Computed values

PET-MAD-S 1.6 (machine-learned potential) predicts that K4In4Po3Te (space group Cm) has a lowest q = 0 optical phonon frequency ν_opt (minus sign if imaginary) of 36.84 1/cm.
DFT-r2SCAN gives CrPt9Cu2 (space group P4/mmm) (remark: doubtful) a lowest q = 0 optical phonon frequency ν_opt (minus sign if imaginary) of 55.33 1/cm.
GFN1-xTB (tight binding) predicts that Ag7Al (space group P-1) has a lowest q = 0 optical phonon frequency ν_opt (minus sign if imaginary) of 60.81 1/cm.
MACE-MPA-0 (machine-learned potential) predicts that SrEuPd2As2 (space group Imm2) has a lowest q = 0 optical phonon frequency ν_opt (minus sign if imaginary) of 56.10 1/cm.
DFT-r2SCAN gives HgZn3S4 (space group P3m1) (+1% biaxial strain in the (0001) plane) a lowest q = 0 optical phonon frequency ν_opt (minus sign if imaginary) of 28.77 1/cm.
EAM (force field) gives Co5Pd3 (space group R3m) a lowest q = 0 optical phonon frequency ν_opt (minus sign if imaginary) of 44.14 1/cm.
DFT-PBEsol predicts that TaMoCo5Ru (space group P4/mmm) has a lowest q = 0 optical phonon frequency ν_opt (minus sign if imaginary) of 128.1 1/cm.
MACE-MPA-0 (machine-learned potential) gives Co3B2 (space group Imma) a lowest q = 0 optical phonon frequency ν_opt (minus sign if imaginary) of 109.5 1/cm.